Calculated properties

## CePa₂Pu₃P₆ in C2/m
r2SCAN results
net magnetic moment: 1.3 μB per atom